Calculated properties

aminated m-HfO2(001) surface, with 3.8 nm⁻² bridging NH2 and 3.8 nm⁻² bridging OH, recoil ejection of O from the surface, O sitting 2.63 Å below the top atom, 3-fold coordinated to substrate Hf, kicked straight out along the normal, lateral cell area 1.06 nm², 0 K by PBEsol on r2SCAN geometries (remark: not checked against measurements) → energy to remove a neutral O atom to infinity without relaxation 10.10 eV